Computed values

r²SCAN predicts that Ba2MgPt4Sb3 (P-4m2) has an unsigned quadrupole coupling constant (QCC) of Mg of 6.16 MHz and a highest ν_NQR(Mg) of 1.85 MHz.
r2SCAN+rVV10 predicts that tetragonal Ba1 Bi1 In2 (P4/mmm) has a real part of the dielectric function at 633 nm of -13 and an imaginary part of the relative permittivity at 633 nm of 17.
r2SCAN+rVV10 predicts that orthorhombic C10H18AuClCuN4O4 (C222_1) has a n(Cl 3p) per atom summed over filled states of 1.4 and a centre of gravity of the occupied Cl 3p states with respect to the top of the valence band of -8.66 eV.
r²SCAN gives tetragonal Cu4 Hf3 (I4/mmm) a cell volume per atom of 15.9 A^3/atom.